Formula; Space group; System; Method; Softest optical mode frequency at q = 0 (negative if unstable) [1/cm]
BN; P-6m2; +1% uniaxial strain along [0001]; LDA; 51.59